Computed values

At the HISS level, the hexagonal YSi2 (10-11) surface (No. 191) (10.4 Å film) (remark: doubtful: it includes the strain energy of another functional's geometry) shows a surface energy of 0.56 J m-2.

At the DFT (PBEsol) level, the (001) surface of CsI2Br (Pnma) (14.5 Å film) shows a surface energy of 0.10 J m-2.

According to DFT (PBEsol), the (11-20) surface of Ru2Co2NiAl5 (R-3m) (4.1 Å film) has a surface energy of 2.48 J m-2.

According to OFR2, the tetragonal RhLaAsF (101) surface (No. 129) (7.3 Å film) (remark: doubtful: it includes the strain energy of another functional's geometry) has a surface energy of 1.14 J m-2.

According to mBEEF, the rhombohedral AgScTe2 (11-20) surface (No. 160) (8.4 Å film) (remark: doubtful: it includes the strain energy of another functional's geometry) has a surface energy of 0.33 J m-2.

According to MACE-MPA-0 (machine-learned potential), the (11-20) surface of RbNiInCl6 (P312) (12.7 Å film) has a surface energy of 0.15 J m-2.

At the EAM (force field) level, the tetragonal Ag4Pd5 (100) surface (No. 139) (4.2 Å film) shows a surface energy of 1.50 J m-2.

At the PET-MAD-S 1.6 (machine-learned potential) level, the monoclinic TaMgCaN3 (001) surface (No. 11) (7.7 Å film) shows a surface energy of 1.84 J m-2.

At the r2SCAN meta-GGA level, the hexagonal WNb2HfN4 (11-20) surface (No. 187) (7.4 Å film) shows a surface energy of 2.22 J m-2.

At the rMS-RPBEl level, the monoclinic Mo4V (010) surface (No. 12) (6.6 Å film) (remark: doubtful: it includes the strain energy of another functional's geometry) shows a surface energy of 3.12 J m-2.

According to HSE06 hybrid DFT, the tetragonal RuB (110) surface (No. 109) (6.0 Å film) (remark: doubtful: it includes the strain energy of another functional's geometry) has a surface energy of 2.90 J m-2.

According to BEEF-vdW, the orthorhombic Al2Ir (001) surface (No. 63) (23.1 Å film) (remark: doubtful: it includes the strain energy of another functional's geometry) has a surface energy of 1.82 J m-2.